{"compound": "monoclinic NiWO4", "method": "rev-vdW-DF2", "remark": "in its own antiferromagnetic order", "net magnetic moment μ [μB per atom]": 0.00}